Simulation summary

Crystal  System  Theory  Remark  Result
non-crystalline HfO₂ with 6.7 surface OH groups per square nanometer  reaction HfCl4 → HfCl3* + Cl* at a full inhibitor layer of 1,2,4-triazole (bound by triazole + OH* → C2H2N3* + H2O; 4.2 per nm²), less one molecule per cell,, 10 Pa gas pressure, 1.19 nm² cell  transition-state theory on rev-vdW-DF2//r²SCAN+rVV10  not checked against measurements; an unconfirmed saddle; one patch of a glass that a learned potential made; the product can fall back, so it assumes a further step that takes 1 s; with estimated vibrations  log10 of the net rate per site in s⁻¹, ignoring competing reactions (150 °C) -1.5; log10 of the net rate per site in s⁻¹, ignoring competing reactions (250 °C) -2.7; log10 of the net rate per site in s⁻¹, ignoring competing reactions (350 °C) -4.4
AlN(0001), with NH2 on three in four of the top Al atoms and NH3 on the rest, carrying the product of Mo(PhEt)2 → Mo(PhEt)* + PhEt  reaction Mo(PhEt)* + H2 → Mo(H2)* + PhEt (with the co-reactant's H-H bond parted), 1.00 nm² cell, gas at 10 Pa  transition-state theory on optB88-vdW//r²SCAN+rVV10  not checked against measurements; a lower path may exist; from a constrained structure, not a true saddle; its electronic state is in doubt; the polar slab has an unscreened field; the precursor's own reaction is doubtful; with estimated vibrations  log10 of the net rate per site in s⁻¹, ignoring competing reactions (150 °C) -15.4; log10 of the net rate per site in s⁻¹, ignoring competing reactions (250 °C) -10.6; log10 of the net rate per site in s⁻¹, ignoring competing reactions (350 °C) -7.4; log10 of the net rate per site in s⁻¹, ignoring competing reactions (450 °C) -5.1
(110)-oriented silicon terminated with one hydrogen per topmost surface atom  bis(cyclopentadienyl)ruthenium adsorbed, 10 Pa gas pressure, 1.25 nm² cell  transition-state theory on r²SCAN+rVV10  not checked against measurements  log10 of the equilibrium fractional coverage by the intact molecule, ignoring reactions (250 °C) -8.8
W(110) (clean surface)  reaction [C4H9S]* + W(CO)6 → [C4H9S]W(CO)5* + CO at a full inhibitor layer of butanethiol (bound by BuSH → C4H9S* + ½ H2; 6.1 per nm²), less one molecule per cell,, supercell area of 1.48 nm²  optB88-vdW//r²SCAN+rVV10  not checked against measurements; the reference layer relaxed to a lower form  reaction energy (from the separated reactants to the separated products) 0.32 eV
non-crystalline SiO₂ with 4.1 surface OH groups per square nanometer  reaction O-[C3H9Si]* + NiCp2 → O-Ni(C5H5)* + [C3H9Si]C5H5 (NiCp2 = bis(cyclopentadienyl)nickel) at a full inhibitor layer of (dimethylamino)trimethylsilane (bound by SiMe3(NMe2) + H* → SiC3H9* + C2H7N; 2.8 per nm²), less one molecule per cell,, supercell area of 1.45 nm²  r²SCAN+rVV10  an unconfirmed saddle; one patch of a glass that a learned potential made; the slab has a lower form  reacting Si-C distance at the transition state 2.06 Å; reacting Ni-O distance at the transition state 2.67 Å; reacting Si-O distance at the transition state 2.01 Å; reacting Ni-C distance at the transition state (shortest of 5) 2.11 Å; reacting Ni-C distance at the transition state (longest of 5) 2.58 Å
NiSi(010) without adsorbates, in the Pnma convention that takes b as the shortest axis  tetrakis(dimethylamido)hafnium adsorbed on a full inhibitor layer of butanethiol (bound by BuSH → C4H9S* + H*; 4.4 per nm²), supercell area of 1.13 nm²  rev-vdW-DF2//r²SCAN+rVV10  not checked against measurements; crowded by its periodic images; the slab has a lower form  molecular adsorption energy (negative if bound) -0.68 eV
disordered RuO2 layer on Ru(0001), with 3.8 OH per nm² (a model of ruthenium's native oxide), carrying the product of WF6 → WF5* + F* (with further changes of bonds)  reaction WF5* + H2 → WHF4* + HF, supercell area of 1.57 nm²  r²SCAN+rVV10  one patch of a glass that a learned potential made; the precursor's own reaction is doubtful  length of the new W-H bond in the product 1.69 Å
bare Cu(110)  reaction MoCl5 → MoCl5* (between the inhibitors) at a full inhibitor layer of butanethiol (bound by BuSH → C4H9S* + ½ H2; 5.6 per nm²), less one molecule per cell,, 1.08 nm² cell  optB88-vdW//r²SCAN+rVV10  not checked against measurements; the inhibitors move aside, over an unknown barrier  reaction energy (from the separated reactants to the adsorbed products) -2.34 eV
Si0.5Ge0.5(100), with OH on each dimer's Si and H on its Ge, on alternate sides of the row  reaction OH* + aniline → NHPh* + H2O, 1.22 nm² cell, gas at 10 Pa  transition-state theory on HSE06-D3(BJ)//r²SCAN+rVV10  r2SCAN+rVV10 missed its lab check on sticking probabilities; a higher saddle may lie on the way; one random arrangement of the alloy  log10 of the reverse rate constant in s⁻¹ (250 °C) -0.8
bare TiN(100)  reaction [C5H7O2]* + Ru(cymene)(chd) → [C5H7O2]Ru(cymene)* + chd (Ru(cymene)(chd) = (1,3-cyclohexadiene)(p-cymene)ruthenium) at a full inhibitor layer of acetylacetone (enol) (bound by Hacac → C5H7O2* + ½ H2; 3.4 per nm²), 1.78 nm² cell, gas at 10 Pa  transition-state theory on optB88-vdW//r²SCAN+rVV10  not checked against measurements; from a constrained structure, not a true saddle; with estimated vibrations  log10 of the reaction probability per collision (250 °C) -50.8
non-crystalline Al₂O₃ with 7.2 surface OH groups per square nanometer  reaction [C8H11O2Si]* + Mo(CO)6 → [C8H11O2Si]Mo(CO)5* + CO at a full inhibitor layer of trimethoxy(phenyl)silane (bound by SiPh(OMe)3 + H* → SiC8H11O2* + CH4O; 1.8 per nm²), less one molecule per cell,, 10 Pa gas pressure, 1.11 nm² cell  transition-state theory on optB88-vdW//r²SCAN+rVV10  not checked against measurements; one patch of a glass that a learned potential made; the slab has a lower form; with estimated vibrations  log10 of the net rate per site in s⁻¹, ignoring competing reactions (150 °C) -6.9; log10 of the net rate per site in s⁻¹, ignoring competing reactions (250 °C) -5.7; log10 of the net rate per site in s⁻¹, ignoring competing reactions (350 °C) -4.8
Mo(110) (clean surface)  tricarbonyl(trimethylenemethane)ruthenium adsorbed on a full inhibitor layer of acetylacetone (enol) (bound by Hacac → C5H7O2* + ½ H2; 3.3 per nm²), less one molecule per cell,, 10 Pa gas pressure, 1.54 nm² cell  transition-state theory on r²SCAN+rVV10  not checked against measurements; it binds more strongly between the inhibitors; rates may be too high at low temperature; with estimated vibrations  log10 of the equilibrium fractional coverage by the intact molecule, ignoring reactions (250 °C) -8.3